With RPBE ΔSCF on r2SCAN+rVV10 geometries, we obtain for a surface Ir atom (bonded to 9 Ir, and to I of the adsorbate; level with the adsorbate-free surface's top heavy atom; one of 6 alike) beside reacted TiI4 (split into I2Ti (on Ir) and 2 × I (on Ir)) on bare Ir(111) (coverage 0.98 per nm²) (remark: its lab check passed, but had no case like this; other products may be lower) a BE(Ir 4f7/2) relative to the Fermi edge with single-line experimental calibration of 60.45 eV and an Ir 4f7/2 BE shift from the substrate signal of -0.36 eV.